Y₃Mg₈ (R3̄m) by r²SCAN → reflectivity at 450 nm 58 %, reflectivity at 550 nm 60 %, reflectivity at 633 nm 59 %, reflectivity at 650 nm 59 %
Sc₄Zr₅ (I4/mmm) by r²SCAN → number of interstitial electrons per formula unit 0.09
CaMgPt₂Al₂ (P3̄m1) by r²SCAN → λ_dip (reflectance) 440 nm, reflectivity at the dip 30 %
LaY₂Ni₂ (C2/c) by r²SCAN → interband contribution to ε_2 at 3 eV 13, interband contribution to ε_2 at 5 eV 6.1
BaIn₂Ge (Cmcm) by r²SCAN → orbital-resolved DOS at E_F for Ba 5d (eV⁻¹ per Ba atom) 0.47, orbital-resolved DOS at E_F for In 5s (eV⁻¹ per In atom) 0.057, orbital-resolved DOS at E_F for In 5p (eV⁻¹ per In atom) 0.26, orbital-resolved DOS at E_F for Ge 4s (eV⁻¹ per Ge atom) 0.041, orbital-resolved DOS at E_F for Ge 4p (eV⁻¹ per Ge atom) 0.15
GdAuSn (P63mc) by r²SCAN → bulk modulus B 84 GPa
C₂₀H₃₂CoN₆O₁₂ (P1̄) by r2SCAN+rVV10 → atomic volume 9 A^3/atom
ordered Rb₀.₅K₁.₅ZnH₄ (P3̄m1) by r²SCAN → splitting of the top two valence bands 0.19 eV